Computed values

According to r²SCAN+U+rVV10, ordered TiI2.5Br0.5 [Amm2, no. 38] has a m<sub>h</sub>* (∥ a) of 2.1 m₀, a hole effective mass along the b axis of 5.1 m₀ and a m<sub>h</sub>* (∥ c) of 18 m₀.
At the r²SCAN+rVV10 level, the rubidium potassium gold phosphide RbK2Au3P2 [R-3m, rhombohedral] shows an effective hole mass parallel to the ab plane of 0.52 m₀ and a m<sub>h</sub>* (∥ c) of 1.3 m₀.